## InSb:C (F-43m, N_C = 2.3×10²⁰ cm⁻³, 1.56% of Sb sites), periodic array of neutral dopants, at the undoped r2SCAN+rVV10 lattice, no spin-orbit coupling
LAK on r2SCAN geometries results
remark: not checked against measurements
εv − εF for the undoped host with a jellium background at matched hole concentration: 0.126 eV

## GaAlAs₂ (space group P-4m2) in which Mg replaces 6.25% of the Al atoms (6.8×10²⁰ cm⁻³), ordered alloy, periodic array of neutral dopants, at the undoped r2SCAN lattice, no spin-orbit coupling
DFT-r2SCAN results
remark: not checked against measurements
εv − εF for the undoped host with a jellium background at matched hole concentration: 0.185 eV

## AlSb:C (F-43m, N_C = 5.4×10²⁰ cm⁻³, 3.12% of Sb sites), periodic array of neutral dopants, at the undoped r2SCAN+rVV10 lattice, no spin-orbit coupling
TASK on r2SCAN geometries results
remark: not checked against measurements
E_VBM − EF (pristine host, rigid bands, equal hole concentration): 0.181 eV
Fermi-level DOS of the undoped crystal in the rigid-band approximation (RBA) at the same hole density p: 4.5e+21 per eV per cm³

## CdTe:As (F-43m, N_As = 4.5×10²⁰ cm⁻³, 3.12% of Te sites), periodic array of neutral dopants, at the undoped r2SCAN+rVV10 lattice, no spin-orbit coupling
HSE06 on r2SCAN geometries results
remark: not checked against measurements
E_VBM − EF (pristine host, rigid bands, equal hole concentration): 0.131 eV
Fermi-level DOS of the undoped crystal in the rigid-band approximation (RBA) at the same hole density p: 5.2e+21 per eV per cm³

## GaAlAs₂ (space group P-4m2) in which Cd replaces 3.12% of the Al atoms (3.4×10²⁰ cm⁻³), ordered alloy, periodic array of neutral dopants, at the undoped r2SCAN lattice, no spin-orbit coupling
TASK on r2SCAN geometries results
remark: not checked against measurements
E_VBM − EF (pristine host, rigid bands, equal hole concentration): 0.126 eV
Fermi-level DOS of the undoped crystal in the rigid-band approximation (RBA) at the same hole density p: 4.5e+21 per eV per cm³

## BP (F-43m) with Ge on 6.25% of the P sites (2.7×10²¹ cm⁻³), periodic array of neutral dopants, at the undoped r2SCAN lattice, no spin-orbit coupling
TASK on r2SCAN geometries results
remark: not checked against measurements
εv − εF for the undoped host with a jellium background at matched hole concentration: 0.622 eV

## InAlP₂ (space group P-4m2) in which Be replaces 6.25% of the In atoms (6.8×10²⁰ cm⁻³), ordered alloy, periodic array of neutral dopants, at the undoped r2SCAN lattice, no spin-orbit coupling
LAK on r2SCAN geometries results
remark: not checked against measurements
depth of the Fermi level below the VBM: 0.188 eV
depth of the Fermi level below the CBM: 2.523 eV

## Si₃Ge (space group P-4m2) in which Cd replaces 2.08% of the Si atoms (7.5×10²⁰ cm⁻³), ordered alloy, periodic array of neutral dopants, site beside 2 Si and 2 Ge, at the undoped r2SCAN lattice, site symmetry mm2, no spin-orbit coupling
HSE06 on r2SCAN geometries results
remark: not checked against measurements; another form is close in energy, and other methods may prefer it
E_VBM − EF (pristine host, rigid bands, equal hole concentration): 0.423 eV
Fermi-level DOS of the undoped crystal in the rigid-band approximation (RBA) at the same hole density p: 5.9e+21 per eV per cm³

## Si₃Ge:Tl (P-4m2, 4.17% of Si sites, [Tl] = 1.5×10²¹ cm⁻³), ordered alloy, periodic array of neutral dopants, site beside 2 Si and 2 Ge, at the undoped r2SCAN lattice, site symmetry mm2, no spin-orbit coupling
HSE06 on r2SCAN geometries results
remark: not checked against measurements; another form is close in energy, and other methods may prefer it
εv − εF for the undoped host with a jellium background at matched hole concentration: 0.434 eV

## ZnTe (F-43m) with Li on 1.56% of the Zn sites (2.8×10²⁰ cm⁻³), periodic array of neutral dopants, at the undoped r2SCAN+rVV10 lattice, no spin-orbit coupling
DFT-r2SCAN results
remark: not checked against measurements
εv − εF for the undoped host with a jellium background at matched hole concentration: 0.102 eV

## heavily silicon-doped BAs (F-43m, 2.3×10²¹ dopant atoms/cm³ on 6.25% of the arsenic sites), periodic array of neutral dopants, at the undoped r2SCAN lattice, no spin-orbit coupling
HSE06 on r2SCAN geometries results
remark: not checked against measurements
E_VBM − EF (pristine host, rigid bands, equal hole concentration): 0.592 eV
Fermi-level DOS of the undoped crystal in the rigid-band approximation (RBA) at the same hole density p: 6.4e+21 per eV per cm³

## heavily magnesium-doped SiGe (F-43m, 1.5×10²¹ dopant atoms/cm³ on 6.25% of the germanium sites), ordered alloy, periodic array of neutral dopants, at the undoped r2SCAN lattice, no spin-orbit coupling
LAK on r2SCAN geometries results
remark: not checked against measurements
E_VBM − EF (pristine host, rigid bands, equal hole concentration): 0.660 eV
Fermi-level DOS of the undoped crystal in the rigid-band approximation (RBA) at the same hole density p: 7.8e+21 per eV per cm³

## heavily beryllium-doped BAs (F-43m, 2.3×10²¹ dopant atoms/cm³ on 6.25% of the boron sites), periodic array of neutral dopants, at the undoped r2SCAN lattice, no spin-orbit coupling
DFT-r2SCAN results
remark: not checked against measurements; the Fermi level is uncertain
depth of the Fermi level below the VBM: 0.556 eV
depth of the Fermi level below the CBM: 1.855 eV

## ZnSe (F-43m) with Na on 6.25% of the Zn sites (1.4×10²¹ cm⁻³), periodic array of neutral dopants, at the undoped r2SCAN lattice, no spin-orbit coupling
LAK on r2SCAN geometries results
remark: not checked against measurements
depth of the Fermi level below the VBM: 0.183 eV
depth of the Fermi level below the CBM: 2.601 eV

## InSb:Sn (F-43m, N_Sn = 4.5×10²⁰ cm⁻³, 3.12% of Sb sites), periodic array of neutral dopants, at the undoped r2SCAN+rVV10 lattice, no spin-orbit coupling
TASK on r2SCAN geometries results
remark: not checked against measurements
εv − εF for the undoped host with a jellium background at matched hole concentration: 0.210 eV

## BAs (F-43m) with Mg on 1.56% of the B sites (5.7×10²⁰ cm⁻³), periodic array of neutral dopants, at the undoped r2SCAN lattice, no spin-orbit coupling
TASK on r2SCAN geometries results
remark: not checked against measurements
εv − εF for the undoped host with a jellium background at matched hole concentration: 0.285 eV

## SiGe:Be (F-43m, N_Be = 3.7×10²⁰ cm⁻³, 1.56% of Ge sites), ordered alloy, periodic array of neutral dopants, at the undoped r2SCAN lattice, no spin-orbit coupling
TASK on r2SCAN geometries results
remark: not checked against measurements
E_VBM − EF (pristine host, rigid bands, equal hole concentration): 0.329 eV
Fermi-level DOS of the undoped crystal in the rigid-band approximation (RBA) at the same hole density p: 3.6e+21 per eV per cm³

## Si3Ge (P-4m2) with Be on 6.25% of the Ge sites (7.5×10²⁰ cm⁻³), ordered alloy, periodic array of neutral dopants, at the undoped r2SCAN lattice, no spin-orbit coupling
HSE06 on r2SCAN geometries results
remark: not checked against measurements
εv − εF for the undoped host with a jellium background at matched hole concentration: 0.446 eV

## heavily carbon-doped AlAs (F-43m, 1.4×10²¹ dopant atoms/cm³ on 6.25% of the arsenic sites), periodic array of neutral dopants, at the undoped r2SCAN lattice, no spin-orbit coupling
LAK on r2SCAN geometries results
remark: not checked against measurements
depth of the Fermi level below the VBM: 0.205 eV
depth of the Fermi level below the CBM: 2.288 eV

## SiGe (F-43m) with Zn on 3.12% of the Ge sites (7.3×10²⁰ cm⁻³), ordered alloy, periodic array of neutral dopants, at the undoped r2SCAN lattice, no spin-orbit coupling
LAK on r2SCAN geometries results
remark: not checked against measurements
E_VBM − EF (pristine host, rigid bands, equal hole concentration): 0.442 eV
Fermi-level DOS of the undoped crystal in the rigid-band approximation (RBA) at the same hole density p: 5.6e+21 per eV per cm³

## heavily beryllium-doped AlAs (F-43m, 1.4×10²¹ dopant atoms/cm³ on 6.25% of the aluminum sites), periodic array of neutral dopants, at the undoped r2SCAN lattice, no spin-orbit coupling
LAK on r2SCAN geometries results
remark: not checked against measurements
εv − εF for the undoped host with a jellium background at matched hole concentration: 0.230 eV

## AlAs (F-43m) with C on 3.12% of the As sites (6.8×10²⁰ cm⁻³), periodic array of neutral dopants, at the undoped r2SCAN lattice, no spin-orbit coupling
DFT-r2SCAN results
remark: not checked against measurements
εv − εF for the undoped host with a jellium background at matched hole concentration: 0.143 eV

## GaAlAs2 (P-4m2) with Si on 3.12% of the As sites (6.8×10²⁰ cm⁻³), ordered alloy, periodic array of neutral dopants, at the undoped r2SCAN lattice, no spin-orbit coupling
TASK on r2SCAN geometries results
remark: not checked against measurements
εv − εF for the undoped host with a jellium background at matched hole concentration: 0.192 eV

## Cd-doped Ge (Fd-3m, 6.8×10²⁰ cm⁻³, 1.56 at.% substitutional Cd), periodic array of neutral dopants, at the undoped r2SCAN lattice, no spin-orbit coupling, conduction band edge taken at L
TASK on r2SCAN geometries results
remark: not checked against measurements; the band is ill-defined at some k-points; the Fermi level is uncertain
depth of the Fermi level below the VBM: 0.460 eV
depth of the Fermi level below the CBM: 1.024 eV